Computed values

Task: estimate the r2SCAN on HSE06 geometries result for Mg on Hf's site next to interstitial H in HfO2 in Pca21 (charge 0, spin 1/2, about C1 symmetry, nucleus: O with 3 Hf at 2.05 to 2.15 Å, 2.76 Å from the atom with the most spin) (remark: this charge is never the stable one; the electron may be partly the host's own).
Answer: ¹⁷O NQCC 2.18 MHz and local spin population from Voronoi analysis 0.026 electrons

Q: What does r2SCAN on HSE06 geometries give for a pair made of oxygen-site fluorine and oxygen-site fluorine (FO–FO) in HZO in Pc (polar orthorhombic phase, Hf and Zr in alternate (001) planes, charge +1, spin 1/2, on the O site with 1 Hf and 2 Zr at a mean 2.11 Å and the O site with 2 Hf and 1 Zr at a mean 2.11 Å, about C1 symmetry, nucleus: O with 2 Zr at 2.13 to 2.14 Å and 2 Hf at 2.13 to 2.28 Å, 2.13 Å from the atom with the most spin) (remark: this charge is never the stable one)?
A: The ¹⁷O NQCC is 1.01 MHz and the local spin population from Voronoi analysis is 0.064 electrons.